First-principles data

| compound | system | functional | remark | P.E. w.r.t. the resting slab and a non-interacting projectile [eV] |
|---|---|---|---|---|
| adsorbate-free W(100) | one impact of a neutral 25 eV He atom, incident along the normal, on a line that passes 1.45 Å from W at the top and 1.35 Å from W 1.5 Å below the top, slab at 0 K, at the moment of the greatest force on the projectile | RPBE on r2SCAN geometries | not checked against measurements; one trajectory, not a mean | 19.80 |
| reorganized amorphous Si3N4 network with fluorine and NH present | one impact of a neutral 25 eV Br atom, incident along the normal, aimed at a point 0.1 Å from the highest Si atom, on a line that passes 0.69 Å from F 0.6 Å above the top and 0.10 Å from Si 0.8 Å below the top, slab at 0 K, at the moment of the greatest force on the projectile | r2SCAN meta-GGA | not checked against measurements; one trajectory, not a mean; a learned potential made the glass | 4.95 |
| hydroxylated monoclinic HfO2(001), with 7.6 bridging OH per nm², after adding 7.6 HF per nm² | one impact of a neutral 25 eV Ar atom, incident along the normal, aimed at a point 0.1 Å from the highest Hf atom, on a line that passes 0.70 Å from F at the top and 1.99 Å from H at the top, slab at 0 K, at the moment of the greatest force on the projectile | HSE06 on r2SCAN geometries | not checked against measurements; one trajectory, not a mean | 7.51 |
| one-layer-thick 2D WSe2 | one impact of a neutral 15 eV Ar atom, incident along the normal, aimed at a point 0.1 Å from the highest W atom, on a line that passes 1.84 Å from Se at the top and 1.87 Å from Se at the top, slab at 0 K, at the moment of the greatest force on the projectile | r2SCAN+rVV10 on r2SCAN geometries | not checked against measurements; one trajectory, not a mean | 11.04 |
| initially clean Si(100)-p(2×2) buckled-dimer surface with Cl at a coverage of 10.2 × 10¹⁴ cm⁻² | one impact of a neutral 15 eV Ar atom, incident along the normal, aimed at a point 0.1 Å from the highest Si atom, on a line that passes 1.85 Å from Cl 1.0 Å above the top and 0.10 Å from Si at the top, slab at 0 K, at the moment of the greatest force on the projectile | RPBE on r2SCAN geometries | not checked against measurements; one trajectory, not a mean | 9.70 |